Computed values

RbMnScSe3 [Cmcm, No. 63] by r²SCAN + SOC → orbital moments (spins along [0.03 1 0], Mn) 0.021 μB, orbital moments (spins along [1 0 0], Mn) 0.020 μB
Ni5Pt2Ga2 [C2/m, No. 12] by r²SCAN + SOC → orbital moments (spins along [1 0 0.82], Pt) 0.032 μB, orbital moments (spins along [1 0 0.82], Ga) -0.003 μB, orbital moments (spins along [−0.07 0 1], Pt) 0.038 μB, orbital moments (spins along [−0.07 0 1], Ga) -0.001 μB